First-principles data

YSGG (YSGG) by GGA-PBEsol -> calculated band gap 3.7 eV
Ga1 Ge2 Si15 Te2 (P-3m1), (0001) facet by r2SCAN+D4 -> surface energy 0.1 J/m2